First-principles data

tetragonal Cu₈Ag intermetallic in I4/mmm by EAM (force field) (remark: without LO-TO splitting) -> maximum zone-center phonon frequency (no LO-TO splitting) 226 cm-1